RbTaF6 (space group Fm-3m) by DFT (r2SCAN) => average ε∞ 1.656, orientationally averaged refractive index in the long-wavelength limit 1.287, birefringence (ne − no) 0.000
monoclinic ZrTa2W3 (space group P2/m) by DFT (r2SCAN) => average distance from the Zr site to its 8 nearest neighbors 2.846 Å
rhombohedral SbAl3BAs5 (space group R3m) by DFT (PBEsol) => electronic density of states near the Fermi level (within about 0.2 eV) 0.320 states/eV per atom
orthorhombic SiC (space group I212121), at p = 5 GPa by mBJ (remark: doubtful: the gap is so narrow that the bands may be crossed or inverted) => theoretical VBM–CBM gap 0.11 eV; vs measured: SiC (6H, P63mc) at ambient pressure: band gap = 2.9 eV (298 K)
Zr2TiCu (space group P4/mmm), +3% biaxial strain in the (100) plane, other dimensions held by SevenNet-0 (machine-learned potential) (remark: without LO-TO splitting) => highest Γ-point phonon frequency 145 1/cm
rhombohedral KAg2YCl6 (space group R-3) by DFT-LDA => atomic volume 27.1 Å^3/atom
monoclinic NaHS (space group P21/m) by DFT-LDA => theoretical VBM–CBM gap 2.88 eV
hexagonal NaCaLuH6 (space group P-6), biaxial ε∥ = -1%, (0001) plane by PET-OMat-S (machine-learned potential) => atomic volume 10.7 Å^3/atom